reduced-density amorphous InGaZnO₄ (ρ = 4.75 g cm⁻³), O atom (neighbours Ga at 1.84 Å (which has 4 O), Ga at 1.89 Å (4 O), In at 2.31 Å (4 O); 3.07 Å from the defect) at an O vacancy (charge +1; the missing O was bonded to 2 In, 1 Ga and 1 Zn; nearest metals Ga at 1.9 Å, Zn at 2.4 Å, In at 2.7 Å, In at 2.8 Å and Zn at 3.4 Å)
functional: LAK on r2SCAN geometries
remark: a learned potential made the glass; this form is never the stable one in HSE06
Ns↑ − Ns↓ in the atom's PAW sphere: 0.008 electrons
spin-up minus spin-down p occupancy of the atom's PAW sphere: 0.078 electrons